DFT results

formula	symmetry	system	theory	remark	result
GaAl7N8	Cm	Ni on Ga's site, an ordered alloy	HSE06	this method missed its lab check on levels	emission width at 300 K (electron capture at charge 0) 0.58 eV
2H-AlN	-	interstitial Fe (Fe$_\text{i}$)	HSE06	a lower state may be missing; this method missed its lab check on levels	emission width at 300 K (hole capture at charge 0) 0.64 eV
beta-Si$_{3}$N$_{4}$	-	In incorporated on the Si sublattice (InSi)	HSE06	a lower state may be missing; not checked against measurements	emission width at 300 K (electron capture at charge 0) 0.67 eV
BN	F-43m	interstitial Mg	HSE06	a lower state may be missing; this method missed its lab check on levels	emission width at 300 K (hole capture at charge +1) 0.82 eV
YAl3N4	Cm	Si on N's site, an ordered alloy, on the 2a site with 4 Al neighbours at a mean 2.02 Å	DD-RSH-CAM	a lower state may be missing; this method missed its lab check on levels	emission width at 300 K (hole capture at charge -1) 0.52 eV
ZrO$_{2}$	P4$_{2}$/nmc, no. 137	interstitial K (K$_\text{i}$)	HSE06	a lower state may be missing; the carriers may be the host's own; this method missed its lab check on levels	emission width at 300 K (hole capture at charge 0) 0.46 eV
Si2ON2	Cmc21	interstitial Al	DD-RSH-CAM	a lower state may be missing; this method missed its lab check on levels	emission width at 300 K (electron capture at charge +2) 0.83 eV
rutile (TiO$_{2}$)	-	interstitial Li (Li$_\text{i}$)	DD-RSH-CAM	a lower state may be missing; this method missed its lab check on levels	emission width at 300 K (hole capture at charge 0) 0.73 eV